{"formula": "pristine Ag(111)", "case": "ordered monolayer of the thiol C6H5F9S (R-SH → RS* + ½ H2, R = 1H,1H,2H,2H-perfluorohexyl)", "xc": "r2SCAN+rVV10 on rev-vdW-DF2 geometries", "remark": "not checked against measurements; without the metal adatoms that real thiolates bind; a small difference, which magnifies errors", "reaction energy per added molecule (on going from 2.32 to 2.78 per nm², negative if favourable) [eV]": -1.2, "reaction energy per added molecule (on going from 2.78 to 3.47 per nm², negative if favourable) [eV]": -1.3}
{"formula": "gas-phase dissociative electron attachment e⁻ + Ru(allyl)2(cod) → Ru(allyl)(cod) + allyl⁻", "case": "cod: 1,5-cyclooctadiene", "xc": "B2GP-PLYP-D3(BJ)//ωB97X-D3(BJ)", "remark": "not checked against measurements", "thermochemical threshold energy at 0 K [eV]": 2.39}
{"formula": "amorphous SiO₂ surface bearing 4.1 OH per square nanometer", "case": "etch step (*O)SiF3 + HCOOH(g) → *OH + SiF3(OCHO)(g) (HCOOH breaking the last Si-O back bond; once the site has reacted with 2 HF), reacting Si initially has nearest neighbors F at 1.56, 1.57 and 1.57 Å and O at 1.60 Å and loses its bond to the one at 1.60 Å, 1.45 nm² cell", "xc": "RPBE//r2SCAN+rVV10", "remark": "not checked against measurements; one patch of a glass that a learned potential made; one site of one small amorphous model; the surface is metastable, as it has a lower form", "adsorption energy before reaction (negative if bound) [eV]": 0.09, "reaction energy (from the separated reactants to the separated products) [eV]": 0.35, "reaction energy (from the separated reactants to the separated products, at the best site found) [eV]": 0.21, "reaction energy (from the separated reactants to the adsorbed products, before desorption) [eV]": 0.60}
{"formula": "AlN", "sg": "P63mc", "case": "recoiling Al atom, wurtzite structure, bonded to 4 N, 192-atom cell at 0 K, kicked about 3° off the line of one of its bonds, towards that neighbour, 3° from pointing at a bonded neighbour, 108° from the c axis, on a line that passes 0.1 Å from the N atom 1.9 Å ahead, one trajectory after a recoil of 20.6 eV", "xc": "DFT-r2SCAN", "remark": "not checked against measurements", "energy stored in the relaxed damage [eV]": 8.74}
{"formula": "gaseous InClBr", "case": "name: bromochloroindium", "xc": "B2GP-PLYP-D3(BJ)//ωB97X-D3(BJ)", "remark": "not checked against measurements", "vertical ionization energy [eV]": 8.90, "adiabatic ionization energy [eV]": 7.96, "vertical electron affinity [eV]": 2.73, "adiabatic electron affinity [eV]": 3.33, "anion vertical detachment energy [eV]": 3.71}
{"formula": "2H-MoS₂", "case": "Cl_{S}-C_{S} complex, 2H polytype, at the measured lattice, charge -1, C3v symmetry, local vibrational mode: the highest of 2, 2-fold degenerate", "xc": "DFT-PBEsol", "harmonic wavenumber [cm-1]": 643}
{"formula": "BaTiO3", "sg": "P4mm", "case": "tetragonal perovskite structure, in tension along [110], other stresses relaxed", "xc": "HSE06 on r2SCAN geometries", "remark": "in r2SCAN the structure is unstable, or nearly so, even before it's strained; on a coarse k-mesh that may miss the band edges", "band gap (at r2SCAN's highest stress) [eV]": 0.31}
{"formula": "GeCl₄ on mono-H-terminated Si(100)-(2×1), both dimer atoms carrying one H each", "case": "molecular adsorbate, areal density 0.85 nm⁻²", "xc": "HSE06-D3//r2SCAN+rVV10", "remark": "not checked against measurements; at best metastable, as a reacted form is lower in r2SCAN+rVV10", "adsorption energy (negative if bound) [eV]": -0.49}